Calculated properties

We ran PBEsol on HSE06 geometries on F on O's site next to Ge on Si's site in alpha-quartz SiO2 (space group P3221) (charge 0, spin 1/2, about C1 symmetry) and found that its spin population summed over all F atoms is 0.00 electrons, its spin population summed over all Ge atoms is 0.50 electrons, its spin population summed over all O atoms is 0.48 electrons and its spin population summed over all Si atoms is 0.02 electrons.

When an In atom (bonded to 5 O at 2.11 to 2.24 Å) in low-density a-InGaZnO4 (ρ = 4.75 g/cm³) (defect-free quenched configuration #8) is calculated with HSE06 on r2SCAN geometries (remark: such values missed their lab check, which had only other elements; a learned potential made the glass), the ¹¹⁵In NMR quadrupolar coupling parameter C_Q is 216 MHz.

When Si on Hf's site next to interstitial O in monoclinic HfO2 (space group P21/c) (charge -1, spin 1/2, about C1 symmetry, nucleus: O with 3 Hf at 2.00 to 2.14 Å and 1 O at 2.26 Å, 3.64 Å from the atom with the most spin) is calculated with PBEsol on HSE06 geometries (remark: this charge is never the stable one), the ¹⁷O Fermi contact term is -5.71 MHz, the anisotropic ¹⁷O hyperfine coupling constant b (A∥ = a + 2b) is -8.92 MHz, the e²qQ/h for ¹⁷O is 1.99 MHz and the spin-up minus spin-down electron count in the atom's Voronoi cell is 0.053 electrons.